First-principles data

formula, functional, remark, breaking Hf-N bond distance at the TS [Å], net atomic Bader charges summed over the adsorbate in the transition state [e], zero-point energy correction to the forward activation energy [eV]
reaction Hf(MeCp)N* → Hf(MeCp)* + N* on Hf/N-terminated HfN(100), rev-vdW-DF2, the saddle has no imaginary mode on a rigid slab, 3.13, -0.92, 0.00